Simulation summary

CdAlSbSe (R3m) by PBEsol → a 4.335 Å, lattice parameter c 21.10 Å, mass density 4.934 g/cm3, mean NN distance 2.550 Å
Mn2CoPd9 (I4/mmm), I4/mmm ordered phase, 56% dissimilar pairs by PBEsol → net magnetization 1.00 μB/atom
Sc6ZrSnO2 (Cm) by r2SCAN → computed band gap Eg 0.00 eV
C18H16Cl2N4O2Se2 (P-1) by rev-vdW-DF2 → computed band gap Eg 1.93 eV